First-principles data

HSE06 predicts that a Hf-for-Al substitution complexed with a Hf-for-Al substitution in wurtzite aluminum nitride (charge +1, spin 1/2, about Cs symmetry, nucleus: Al with 4 N at 1.86 to 1.90 Å, 3.15 Å from the atom with the most spin, mean of 2 alike) (remark: the isotropic part lacks core polarization) has an a_iso(²⁷Al) of 15.9 MHz and a ²⁷Al anisotropic hyperfine constant b (A∥ = a + 2b) of 0.87 MHz.
PBEsol on HSE06 geometries gives a Sr-for-Ga substitution in β-gallia (charge +2, spin 3/2, on the Ga site with 6 O at a mean 2.00 Å, about Cs symmetry) (remark: a lower, rearranged state exists; a state with opposed spins is lower; the ground state is unsure) a total spin-up minus spin-down population of the Ga atoms of -0.03 electrons, a total spin-up minus spin-down population of the O atoms of 3.01 electrons and a total spin-up minus spin-down population of the Sr atoms of 0.02 electrons.